## ZrHfS3Se [C2/m, #12], 2D form, 2L
HSE06+D3 results
ionization potential (IP): 6.59 eV

## FeCaO2Cl [C2/m, #12], (100) surface, film 14.1 angstroms in thickness
DFT (r2SCAN) results
remark: not the ground state
ionization potential (IP): 5.49 eV

## Y2MgTe4 [C2/m, #12], (010) surface, film 10.6 angstroms in thickness
SCAN+rVV10 results
ionization potential (IP): 5.37 eV

## SnGeSeTe [R3m, #160], (010) surface, film 4.2 angstroms in thickness
HISS results
ionization potential (IP): 5.18 eV